Calculations on MnPO3F·2H2O (space group P-1) with r2SCAN+U+rVV10 yield a specific heat c_v at 298 K of 0.922 J g⁻¹ K⁻¹. With r2SCAN+rVV10, we obtain for InS (space group P6_3/mmc) a specific heat c_v at 298 K of 0.313 J g⁻¹ K⁻¹. With r2SCAN+U+rVV10, we obtain for NiSb2F12 (space group P-1) a specific heat c_v at 298 K of 0.565 J g⁻¹ K⁻¹. Calculations on TbMoO4F (space group P2_1/c) with r2SCAN yield a specific heat c_v at 298 K of 0.396 J g⁻¹ K⁻¹.